## orthorhombic ZrTa2TiSi4 (zirconium tantalum titanium silicide) (space group Pmmm, No. 47), pressurized to 1.5 GPa
revPBE results
density of states within about 0.2 eV of the Fermi level: 0.477 states/eV per atom

## cubic Zr3TaC4 (zirconium tantalum carbide) (space group Pm-3m, No. 221)
r2SCAN results
density of states within about 0.2 eV of the Fermi level: 0.177 states/eV per atom
shear modulus (Hill average): 192.2 GPa
Young's modulus (Hill average): 461.7 GPa
elastic constant C11: 526.2 GPa
elastic constant C12: 122.5 GPa
elastic constant C44: 186.1 GPa

## monoclinic CaHfNi4Si4 (calcium hafnium nickel silicide) (space group C2/m, No. 12)
PBEsol results
density of states within about 0.2 eV of the Fermi level: 0.609 states/eV per atom

## tetragonal LiCuF2 (lithium copper fluoride) (space group P4/mmm, No. 123)
PBEsol results
remark: doubtful
density of states within about 0.2 eV of the Fermi level: 0.191 states/eV per atom

## orthorhombic S3Sb4Te3 (space group Immm, No. 71)
PBEsol results
density of states within about 0.2 eV of the Fermi level: 0.603 states/eV per atom

## trigonal Ta-W compound TaW2 (space group P-3m1, No. 164)
rev-vdW-DF2 results
density of states within about 0.2 eV of the Fermi level: 0.432 states/eV per atom
mean Fermi velocity: 7.905 10⁵ m/s

## trigonal CSi3Sn2 (space group P3m1, No. 156)
PBEsol results
density of states within about 0.2 eV of the Fermi level: 0.152 states/eV per atom

## tetragonal Ru-Fe-Co compound RuFe2Co (space group P4/mmm, No. 123)
PBE results
density of states within about 0.2 eV of the Fermi level: 1.202 states/eV per atom
mean Fermi velocity: 2.395 10⁵ m/s
spin polarisation near the Fermi level: -2.40 %
largest spin moment on one atom: 2.802 μB

## PdIr3SiGe3 (space group Pm), on the lattice of PdNi3SiGe3
PBE results
density of states within about 0.2 eV of the Fermi level: 0.301 states/eV per atom

## Ti2Sn2ReSe10, sheet
PBE results
density of states within about 0.2 eV of the Fermi level: 0.505 states/eV per atom
spin polarisation near the Fermi level: 2.44 %
largest spin moment on one atom: 0.297 μB

## hexagonal Ag-Cu-Sn compound AgCu2Sn (space group P-6m2, No. 187), biaxially strained by +1.6% in the (0001) plane
LDA results
density of states within about 0.2 eV of the Fermi level: 0.414 states/eV per atom
mean Fermi velocity: 9.270 10⁵ m/s
energy relative to the unstrained cell: 4.543 meV/atom
mean in-plane stress, positive in tension: 2.367 GPa

## monoclinic Ag-In compound Ag2In3 (space group C2/m, No. 12), pressurized to 2 GPa
rVV10 results
remark: doubtful: the k-mesh, or the interpolation on it, may be too coarse
density of states within about 0.2 eV of the Fermi level: 0.356 states/eV per atom